{"compound": "AlGa3Sb4", "space_group": "No. 215", "method": "GGA-PBE", "remark": "doubtful: the smearing may have much effect on the result", "θD^el [K]": 243.8}
{"compound": "AlIn3Sb2As2", "space_group": "No. 35", "method": "GGA-PBEsol", "remark": "doubtful", "θD^el [K]": 222.3}
{"compound": "In4SbAs3", "space_group": "No. 215", "method": "GGA-PBE", "remark": "doubtful: the k-mesh, or the interpolation on it, may be too coarse", "θD^el [K]": 189.6}
{"compound": "SnGe3", "space_group": "No. 42", "method": "GFN1-xTB (tight binding)", "θD^el [K]": 219.5}
{"compound": "Pb4Si4C5Ge3", "space_group": "Pm", "method": "MACE-MPA-0 (machine-learned potential)", "θD^el [K]": 234.9}
{"compound": "Al2InGaO6", "space_group": "No. 146", "method": "SevenNet-l3i5 (machine-learned potential)", "θD^el [K]": 648.7}
{"compound": "Ge4TeSe3", "space_group": "R3m", "method": "GGA-PBEsol", "θD^el [K]": 265.0}
{"compound": "NaCoF4", "space_group": "No. 65", "method": "GGA-PBEsol", "remark": "doubtful", "θD^el [K]": 358.6}
{"compound": "CdMnO2", "space_group": "No. 8", "method": "PET-OMat-S (machine-learned potential)", "θD^el [K]": 277.7}
{"compound": "CsK3S6", "space_group": "No. 8", "method": "PET-OMAD-S+D3(BJ) (machine-learned potential)", "θD^el [K]": 227.6}
{"compound": "Ti4N4SO", "space_group": "No. 8", "method": "SevenNet-0 (machine-learned potential)", "θD^el [K]": 336.0}
{"compound": "Ga2Al3P4As", "space_group": "Cm", "method": "PET-MAD-S 1.6 (machine-learned potential)", "θD^el [K]": 448.6}